- added Ba atom in a-Si2N2O, in charge state 0, mean value across supercells: DFT-r2SCAN (remark: a learned potential made the glass) Bader charge of Ba at the transition state of migration 1.45 e, net spin moment at the transition state of migration 0.0 μ_B, dNN(Ba) at the migration transition state 2.32 Å, network deformation energy of the glass in the activated state of the diffusion hop 8.02 eV
- monoclinic hafnium dioxide, Hf-site Ba adjacent to O-site S, charge -2, on the O site with 3 Hf at 2.04 to 2.14 Å, atom: Ba with 6 O at 2.37 to 2.67 Å and 1 S at 2.87 Å, part of the defect: DFT-r2SCAN ground-state Bader charge of Ba 1.53 e
- single Ba impurity in porous organosilicate glass (SiCOH) with methyl groups numbering two-thirds of the Si atoms, in charge state +2, mean value across supercells: DFT-r2SCAN (remark: the glass is a bond-switching model) Bader charge of Ba at the transition state of migration 1.75 e, net spin moment at the transition state of migration 0.0 μ_B, dNN(Ba) at the migration transition state 2.61 Å, network deformation energy of the glass in the activated state of the diffusion hop 1.22 eV